SrGeSe2 in Pmc21 by hybrid DFT (HSE06) => net moment 0.00 μB/atom
Al6 Co5 Mn1 in No. 123 by DFT (r2SCAN) => net moment 0.16 μB/atom
Co1 Er2 Ge6 in No. 38 by r²SCAN+rVV10 (remark: 4f moments left out) => net moment 0.00 μB/atom
Th2Cu2Sn in Cmmm by DFT (r2SCAN) => net moment 0.00 μB/atom
BeSnAsP in Cc by r²SCAN+rVV10 => net moment 0.00 μB/atom
Cu1 La1 S3 Sr1 in No. 62 by DFT (r2SCAN) => net moment 0.00 μB/atom
Te2Se in P63mc by rev-vdW-DF2 => net moment 0.00 μB/atom
C1 Mn2 Zn1 in No. 194 by DFT (r2SCAN) => net moment 0.00 μB/atom
PbFCl-type BaHCl by DFT (r2SCAN) => net moment 0.00 μB/atom
Eu5Pt2 in C2/c by DFT (r2SCAN) => net moment 5.20 μB/atom
Sm3Si6N11 in P4bm by DFT (r2SCAN) (remark: 4f moments left out) => net moment 0.00 μB/atom
Al4 Mo2 Tb1 in No. 139 by DFT (r2SCAN) (remark: 4f moments left out) => net moment 0.00 μB/atom